compound  case  functional  remark  result
amorphous-phase InGaZnO₄  reaction Zn-O + NH3 → Zn-NH2 + H-O of one molecule with one Zn-O bond, at one 1.95 Å bond picked for a low transition state and for a low product, with the attacked Zn bonded to 4 O, and the leaving O to 2 Zn, 1 Ga and 1 In at angles of 90°, 104° and 157° to the bond  rev-vdW-DF2 on r2SCAN+rVV10 geometries  the same calculation in r2SCAN+rVV10 missed its lab check on reaction energies; a learned potential made the glass; other bonds change too; the search is unsure in glasses with a metal; the attacked bond doesn't fully break  reaction energy relative to the gas-phase molecule and the pristine glass (negative = exothermic) -0.20 eV
the reaction AlF2* → AlF* + F* on Pt(111)  -  RPBE//rev-vdW-DF2  this method puts whole depositions too far uphill  ΔE of reaction with adsorbates at infinite separation 1.51 eV